crystal, case, theory, remark, result
Al(Me-amd)(CH3)2 adsorbed on Al/Ru-terminated RuAl(110), "Me-amd: N,N'-dimethylacetamidinate", detailed balance with unit sticking on r²SCAN+rVV10//rev-vdW-DF2, "the same calculation in rev-vdW-DF2 missed its lab check on binding energies; some starts fell apart, so it may be short-lived; the slab's lower magnetic state isn't used", log10 of the desorption rate constant in s⁻¹ (200 °C) -4.6; log10 of the desorption rate constant in s⁻¹ (300 °C) -0.1; log10 of the desorption rate constant in s⁻¹ (400 °C) 3.0
"CH4 adsorbed on the ScSi (010) face terminated by scandium and silicon (c axis shortest, b axis longest)", -, detailed balance with unit sticking on rev-vdW-DF2, this method missed its lab check on binding energies, log10 of the desorption rate constant in s⁻¹ (200 °C) 11.2; log10 of the desorption rate constant in s⁻¹ (300 °C) 11.4; log10 of the desorption rate constant in s⁻¹ (400 °C) 11.6
adsorbed CH2C(OH)CHCO on Rh(100), -, detailed balance with unit sticking on rev-vdW-DF2, this method missed its lab check on binding energies, log10 of the desorption rate constant in s⁻¹ (200 °C) -16.8; log10 of the desorption rate constant in s⁻¹ (300 °C) -10.4; log10 of the desorption rate constant in s⁻¹ (400 °C) -5.9
MoOI3 adsorbed on Mo/Si-terminated tetragonal MoSi2(110), -, detailed balance with unit sticking on RPBE//rev-vdW-DF2, the same calculation in rev-vdW-DF2 missed its lab check on binding energies, log10 of the desorption rate constant in s⁻¹ (200 °C) -15.5; log10 of the desorption rate constant in s⁻¹ (300 °C) -9.4; log10 of the desorption rate constant in s⁻¹ (400 °C) -5.2
O2 on the (101) face of Al/Cu-terminated θ-CuAl2, -, detailed balance with unit sticking on rev-vdW-DF2, "this method missed its lab check on binding energies; some starts fell apart, so it may be short-lived", log10 of the desorption rate constant in s⁻¹ (200 °C) -15.5; log10 of the desorption rate constant in s⁻¹ (300 °C) -9.9; log10 of the desorption rate constant in s⁻¹ (400 °C) -6.0
SiH2I2(ads) on Mo5Si3(110) with Si termination, -, detailed balance with unit sticking on r²SCAN+rVV10//rev-vdW-DF2, "the same calculation in rev-vdW-DF2 missed its lab check on binding energies; some starts fell apart, so it may be short-lived", log10 of the desorption rate constant in s⁻¹ (200 °C) -4.2; log10 of the desorption rate constant in s⁻¹ (300 °C) -0.4; log10 of the desorption rate constant in s⁻¹ (400 °C) 2.2
SiH3F adsorbed on Si-terminated HfSi(210) (axes b < c < a), -, detailed balance with unit sticking on RPBE//rev-vdW-DF2, the same calculation in rev-vdW-DF2 missed its lab check on binding energies, log10 of the desorption rate constant in s⁻¹ (200 °C) 9.1; log10 of the desorption rate constant in s⁻¹ (300 °C) 10.4; log10 of the desorption rate constant in s⁻¹ (400 °C) 11.3
Ni(acac)2 adsorbed on Ni/Si-terminated NiSi(010) (axes b < a < c), acac: acetylacetonate, detailed balance with unit sticking on optB88-vdW//rev-vdW-DF2, the same calculation in rev-vdW-DF2 missed its lab check on binding energies, log10 of the desorption rate constant in s⁻¹ (200 °C) -20.6; log10 of the desorption rate constant in s⁻¹ (300 °C) -13.6; log10 of the desorption rate constant in s⁻¹ (400 °C) -8.8
AlH3(ads) on Ni2Al3(10-11) with Al termination, -, detailed balance with unit sticking on RPBE//rev-vdW-DF2, the same calculation in rev-vdW-DF2 missed its lab check on binding energies, log10 of the desorption rate constant in s⁻¹ (200 °C) -3.0; log10 of the desorption rate constant in s⁻¹ (300 °C) 0.5; log10 of the desorption rate constant in s⁻¹ (400 °C) 2.9
AlCl3 adsorbed on Al/Cu-terminated η2-CuAl(001) (axes b < c < a), -, detailed balance with unit sticking on r²SCAN+rVV10//rev-vdW-DF2, the same calculation in rev-vdW-DF2 missed its lab check on binding energies, log10 of the desorption rate constant in s⁻¹ (200 °C) -8.1; log10 of the desorption rate constant in s⁻¹ (300 °C) -3.8; log10 of the desorption rate constant in s⁻¹ (400 °C) -0.9
adsorbed CHCCHCHCHO on Pt(111), -, detailed balance with unit sticking on RPBE//rev-vdW-DF2, the same calculation in rev-vdW-DF2 missed its lab check on binding energies, log10 of the desorption rate constant in s⁻¹ (200 °C) 5.4; log10 of the desorption rate constant in s⁻¹ (300 °C) 8.0; log10 of the desorption rate constant in s⁻¹ (400 °C) 9.8
AlBr2I on the Al-terminated (110) surface of D0₂₃ ZrAl3, -, detailed balance with unit sticking on RPBE//rev-vdW-DF2, the same calculation in rev-vdW-DF2 missed its lab check on binding energies, log10 of the desorption rate constant in s⁻¹ (200 °C) 2.0; log10 of the desorption rate constant in s⁻¹ (300 °C) 4.6; log10 of the desorption rate constant in s⁻¹ (400 °C) 6.4
CH3CH(CH3)NC(CH3)NC(CH3)CH3(ads) on NiAl(100) with Al termination, -, detailed balance with unit sticking on r²SCAN+rVV10//rev-vdW-DF2, the same calculation in rev-vdW-DF2 missed its lab check on binding energies, log10 of the desorption rate constant in s⁻¹ (200 °C) -19.4; log10 of the desorption rate constant in s⁻¹ (300 °C) -12.5; log10 of the desorption rate constant in s⁻¹ (400 °C) -7.7
adsorbed CH2CO on Ir(100), -, detailed balance with unit sticking on rev-vdW-DF2, this method missed its lab check on binding energies, log10 of the desorption rate constant in s⁻¹ (200 °C) -6.2; log10 of the desorption rate constant in s⁻¹ (300 °C) -1.9; log10 of the desorption rate constant in s⁻¹ (400 °C) 1.0
SiCl3I adsorbed on Si/Ti-terminated Ti5Si3(0001), -, detailed balance with unit sticking on optB88-vdW//rev-vdW-DF2, the same calculation in rev-vdW-DF2 missed its lab check on binding energies; the program warned about an electronic state, log10 of the desorption rate constant in s⁻¹ (200 °C) -10.2; log10 of the desorption rate constant in s⁻¹ (300 °C) -5.5; log10 of the desorption rate constant in s⁻¹ (400 °C) -2.3
NO on (131)-oriented C54 TiSi2 with a mixed Si/Ti terminating layer (crystal axes chosen so that a < b < c), -, detailed balance with unit sticking on rev-vdW-DF2, this method missed its lab check on binding energies, log10 of the desorption rate constant in s⁻¹ (200 °C) -22.2; log10 of the desorption rate constant in s⁻¹ (300 °C) -15.3; log10 of the desorption rate constant in s⁻¹ (400 °C) -10.5
CH2CHNCCH2 on Co/Si-terminated CoSi2(110), -, detailed balance with unit sticking on rev-vdW-DF2, this method missed its lab check on binding energies; the surface itself rearranges, log10 of the desorption rate constant in s⁻¹ (200 °C) -10.4; log10 of the desorption rate constant in s⁻¹ (300 °C) -5.0; log10 of the desorption rate constant in s⁻¹ (400 °C) -1.2
BH2N(C(CH3)(NCH3))(CH3)(ad) on the cobalt (0001) crystal face, -, detailed balance with unit sticking on rev-vdW-DF2, "this method missed its lab check on binding energies; a lower, chelated state may have been missed", log10 of the desorption rate constant in s⁻¹ (300 °C) -1.1; log10 of the desorption rate constant in s⁻¹ (400 °C) 1.9
adsorbed Mo(C6H6)2 on Mo(110), -, detailed balance with unit sticking on r²SCAN+rVV10//rev-vdW-DF2, the same calculation in rev-vdW-DF2 missed its lab check on binding energies, log10 of the desorption rate constant in s⁻¹ (400 °C) -0.9